DFT results

rutile-type iridium oxide, [001] axis strained uniaxially by +3% by r²SCAN -> ρλ product along [001] 15.34 10⁻¹⁶ Ω m², energy relative to the unstrained structure 15.85 meV per atom, longitudinal stress in uniaxial tension (+) or compression (−) 16.16 GPa
MnBaCs₂Br₆ [P3̄m1] by LDA -> maximum spin magnetic moment on a single atom 4.610 μ_B
ordered ZrSi₀.₂₅Ge₁.₇₅ [Cm] by r2SCAN+SOC -> formation energy per atom -0.63 eV per atom
Be₂GeSiP₄ [I4̄] by PBEsol -> θD^el 611.1 K
digallium pentatelluride (Ga₂Te₅) [Cmc2₁] by HSE06+D3(BJ) -> volume 29.7 Å³ per atom
NaTl3Br4 [Cmmm], +1% uniaxial strain along [010] by r²SCAN -> d_max from Na to its first coordination shell 3.123 Å, mean transverse normal strain -0.142 %
GaAlCO [Pmm2] by SCAN+rVV10 -> calculated band-gap energy 1.29 eV
ordered BeS₀.₅Se₀.₅ [I4̄2d], [100] axis strained uniaxially by +1.6% by r²SCAN -> softest optical mode frequency at q = 0 (negative if unstable) 165.6 cm⁻¹, mean κ_lat (T = 300 K) 53.26 W/mK, κph(300 K) perpendicular to the c axis 51.55 W/mK, phonon thermal conductivity along the c-axis at 300 K 56.67 W/mK, isotopically pure lattice thermal conductivity κ_pure at 300 K, averaged over x, y and z 62.64 W/mK
aluminium vanadate (AlVO₄) [P2/c] by r2SCAN+D3(BJ)-ATM (remark: doubtful) -> directionally averaged hole effective mass (harmonic mean) 1.044 m_e
Sr₃BaH₄As₄ [Imm2] by PBEsol -> calculated band-gap energy 0.80 eV
MgBeCu2F8 [P-1] by BEEF-vdW -> volume 11.3 Å³ per atom
In₄NP₂As [R3m], at 6 gigapascals by LDA -> D(E) averaged from about 0.2 eV below to about 0.2 eV above EF 0.082 states/eV per atom
ordered PbS₀.₈Se₀.₂ [R3m] by mTASK -> average electron effective mass 0.74 m_e
ordered Ba₀.₅Ca₀.₅Te [P4/mmm] by PBEsol+D3(BJ) -> formation energy per atom -1.63 eV per atom
Nb6Cr [C2/m] by HSE12s -> D(E) averaged from about 0.2 eV below to about 0.2 eV above EF 0.919 states/eV per atom
Zr3VCN [Imm2] by PBEsol -> θD^el 514.8 K
SnAg₂BeS₄ [I4̄2m] by HSE06 -> calculated band-gap energy 1.50 eV
Ga₃In₂P₂As₃ [Imm2] by r²SCAN -> volume 23.9 Å³ per atom
MnFeLaSi₂ [I4̄m2] by MACE-MPA-0 (machine-learned potential) (remark: without LO-TO splitting) -> ω_max(Γ) 352 cm⁻¹
CuTiZr₄ [P4/mmm] by WC (remark: doubtful: it includes the strain energy of another functional's geometry) -> formation energy per atom -0.01 eV per atom
Sr₂Sb₂O₂S₃ [C2/m] by PBEsol -> softest optical mode frequency at q = 0 (negative if unstable) 30.02 cm⁻¹
Al₂Ga₃P₄As [R3m] by AM05 -> calculated band-gap energy 1.41 eV
cesium tin bromide (CsSnBr₃) [I4/mcm] by r²SCAN -> volume 39.2 Å³ per atom
Ga₂CaSiP₄ [I4̄2m] by SevenNet-0 (machine-learned potential) -> volume 22.3 Å³ per atom
HfLi₂Sr₂Se₅ [C2/m], biaxially strained by -1.5% in the (001) plane, cell otherwise fixed by HSE06 -> calculated smallest valence-to-conduction band gap at the same k-point 1.814 eV, energy relative to the unstrained structure 4.095 meV per atom, average in-plane normal stress (+ tensile, − compressive) -1.848 GPa
MgCuP [P-62m] by PBEsol -> D(E) averaged from about 0.2 eV below to about 0.2 eV above EF 0.035 states/eV per atom, modulus of rigidity (Hill average) 53.42 GPa, VRH-averaged elastic modulus E 136.9 GPa, C11 188.3 GPa, C12 66.31 GPa, C13 58.35 GPa
WTi₂ [I4/mmm] by MACE-MPA-0 (machine-learned potential) (remark: without LO-TO splitting) -> ω_max(Γ) 253 cm⁻¹
NiFeP [P4/nmm] by SevenNet-l3i5 (machine-learned potential) -> C44 43.21 GPa, Poisson's ratio from the Hill-averaged bulk and shear moduli 0.370, longitudinal wave speed cL in a polycrystal 5.940 km/s, speed of sound (shear waves, polycrystal) 2.697 km/s, θD^el 409.0 K
Hg₂Cd₂SSe₃ [P3m1] by r²SCAN (remark: without LO-TO splitting) -> ω_max(Γ) 253 cm⁻¹
PtVGe [P2₁/m], (100) plane strained biaxially by +3% by PET-OMat-S (machine-learned potential) -> energy relative to the unstrained structure 16.39 meV per atom, average in-plane normal stress (+ tensile, − compressive) 5.461 GPa
Heusler AlCu₂Ti by r2SCAN+SOC -> D(E) averaged from about 0.2 eV below to about 0.2 eV above EF 0.406 states/eV per atom, average Fermi velocity 5.193 10⁵ m/s
B₄NAs₃ [Pmm2] by HSE06 -> calculated smallest valence-to-conduction band gap at the same k-point 0.817 eV